Calculated properties

formula; symmetry; case; theory; remark; result; measured
Si3Ge2Sn; P3m1; neutral H interstitial, under +1% of biaxial strain in the (0001) plane (on the ordered crystal's own axes), 24-atom cell, from the pure elements; r²SCAN; doubtful: it includes the strain energy of another functional's geometry; formation energy 1.42 eV; -
BiSb3Te6; Cm; -; SevenNet-0+D3(BJ) (machine-learned potential); -; volume 31.9 Å³ per atom; -
TiO2-II; Pbcn; (100) slab, 9.2 Å slab; LDA; -; calculated lowest direct band-gap energy E_dir 2.411 eV; bulk TiO2 (anatase, I41/amd): smallest direct gap 3.5 eV
TaLi2SbO6; R-3; (11-20) slab, 7.8 Å slab; PBE; -; ionization potential (IP) 7.16 eV; -